Formula, Space group, Theory, Average volume per atom [A^3/atom]
MgTlAlSeTe3, P1, hybrid DFT (HSE06), 32.8